- V2Pt2SSe7 [Pm], I substituting for Se (site 2 of 7), 1 in 14: rVV10 substitution energy -0.17 eV
- Hf6MnZn5 [Immm]: GGA-PBEsol electronic DOS in a window of about ±0.4 eV centered on the Fermi energy 0.488 states/eV per atom
- ScMnNi4 [F-43m], Li_{Ni} defect, 1 of 16 replaced: r²SCAN a-axis lattice constant 6.739 Å, average distance from the dopant site to its 6 nearest neighbors 2.379 Å, change in cell volume per atom 0.449 %
- ordered Ba0.5Sr0.5Se0.5Te0.5 [R3m], (11-20) surface, slab thickness = 4.6 Å: GGA-PBEsol E_surf 0.51 J m⁻²
- HfNbTi2O8 [Immm]: r²SCAN electronic DOS in a window of about ±0.4 eV centered on the Fermi energy 0.286 states/eV per atom, near-E_F spin polarization 63.20 %, maximum local spin moment 0.299 Bohr magnetons
- V3AgS6 [R-3], (11-20) surface, 10.9 Å film: HSE (remark: doubtful) calculated E_g^dir 0.226 eV
- CaIrSn3 [I4mm], (100) surface, 9.5 Å film: HSE electronic DOS in a window of about ±0.2 eV centered on the Fermi energy 0.393 states/eV per atom
- EuZn2Sn2 [P4/nmm], (100) surface, 4.5 Å film: r²SCAN net spin moment 1.39 μB/atom
- Mg4RhAu [P2/m]: GGA-PBEsol V/N 17.6 Å³/atom
- Pt4Cu2Al9 [P-1]: LDA electronic DOS in a window of about ±0.4 eV centered on the Fermi energy 0.217 states/eV per atom
- cotunnite PbCl2 [Pnma], (001) surface, 14.9 Å film: PET-OMAD-S (machine-learned potential) E_surf 0.30 J m⁻²
- GeSiCSn [Pmm2], (010) surface, slab thickness = 13.2 Å: MACE-MPA-0 (machine-learned potential) E_surf 0.90 J m⁻²